{"compound": "Nb2Se3", "space_group": "P-1", "method": "r2SCAN", "N(E) within ~0.4 eV of E_F [states/eV per atom]": 0.448}
{"compound": "trigonal NbSeTe", "space_group": "P-3m1, #164", "method": "optB88-vdW", "remark": "doubtful", "N(E) within ~0.4 eV of E_F [states/eV per atom]": 0.763}